Simulation summary

- InGaZnO₄ in the amorphous state, H atom (neighbours In at 1.81 Å (which has 4 O), In at 1.98 Å (3 O); nearest O at 2.94 and 3.11 Å) at an O vacancy holding one H (charge 0; as H on metal; the missing O was bonded to 2 In and 1 Zn; nearest metals In at 1.9 Å, In at 2.2 Å, Zn at 2.4 Å, Ga at 3.4 Å and Ga at 3.6 Å): LAK on r2SCAN geometries (remark: a learned potential made the glass; it may ionize in a larger cell; this form is never the stable one in HSE06) s-projected atomic spin population (PAW sphere) 0.007 electrons